When a sheet of MoTaSe4 (space group Pmmn) (3L) is calculated with PBE+D3(BJ), the electronic DOS in a window of about ±0.2 eV centered on the Fermi energy is 0.577 states/eV per atom.
Experimentally, LiTaO3 (R3c) has a band gap of 4.7 eV. When LiTaO3 (space group C2/m) is calculated with HSE06, the calculated bandgap energy is 5.82 eV.
When CsAlS2 (space group Fd-3m) is calculated with MACE-MPA-0 (machine-learned potential), the bulk modulus K is 38 GPa.
We ran PBE on a sheet of AlPd4RuI2 (space group I4/mmm) (2L) and found that its electronic DOS in a window of about ±0.2 eV centered on the Fermi energy is 0.842 states/eV per atom.